Computed values

monoclinic Y4Sc2C3S3 in C2/c by r2SCAN meta-GGA -> atomic volume 17.9 Å³/atom
rhombohedral RbNa2Cu3P2 in R-3m by r2SCAN meta-GGA -> atomic volume 20.3 Å³/atom
triclinic Nb2SiTe4 in P-1 by r²SCAN+rVV10 -> atomic volume 25.9 Å³/atom
rhombohedral Gd2TeI2 in R-3m by r²SCAN+rVV10 -> atomic volume 34.8 Å³/atom